DFT results

formula; theory; remark; result
an O vacancy holding one H in amorphous In-W oxide (In:W = 5:1); DFT (r2SCAN); "a learned potential made the glass; not checked against measurements; the RPA puts such levels lower in energy; single trapped electrons weren't searched, and may be lower in hybrids; some of its traps are shallow in r2SCAN, and may ionise in a larger cell"; "standard deviation of the ε(+1/-1) transition level across defect sites 0.21 eV; σ of ε(+1/-1) over sites, after any downhill hop at each charge 0.23 eV"
O vacancy in amorphous In-Ga-Sn-Zn oxide (In:Ga:Sn:Zn = 2:1:1:2); DD-PBE0; "a learned potential made the glass; not checked against measurements; some of its traps are shallow in r2SCAN, and may ionise in a larger cell"; "standard deviation of the ε(+2/0) transition level across defect sites 0.36 eV; σ of ε(+2/0) over sites, after any downhill hop at each charge 0.30 eV; σ[ε(+2/0)] over sites, both charges kept on one site 0.40 eV"
V_O defect in amorphous SnO2; DFT (r2SCAN); "a learned potential made the glass; not checked against measurements; the RPA puts such levels lower in energy; some of its traps are shallow in r2SCAN, and may ionise in a larger cell; at some sites another trap is over 1 eV lower"; "standard deviation of the ε(+2/0) transition level across defect sites 0.60 eV; σ of ε(+2/0) over sites, after any downhill hop at each charge 0.54 eV; σ[ε(+2/0)] over sites, both charges kept on one site 0.52 eV"
interstitial H in amorphous In-Mg-Zn oxide (In:Mg:Zn = 3:1:2); HSE06 (relaxed in HSE06); "a learned potential made the glass; not checked against measurements; the RPA puts such levels lower in energy"; RMS deviation of the transition level E(+1/-1) from its site average (only the hydride considered at q = -1) 0.25 eV